First-principles data

crystal, space group, system, method, work function [eV]
NbTiCAs, No. 164, "(11-20) surface plane, t_film = 6.5 Å", DFT-r2SCAN, 4.2
AlZn, No. 123, "(110) surface plane, t_film = 11.9 Å", DFT-r2SCAN, 4.5
Cu2AgMg, No. 119, "(100) surface plane, t_film = 9.6 Å", r²SCAN+D4, 4.0
PdRhLaSbAs, -, "thin film exposing the (100) face, thickness ≈ 9 Å, indices referred to the ordered cell, Cu substituted for the outermost Rh", DFT-HSE06, 4.1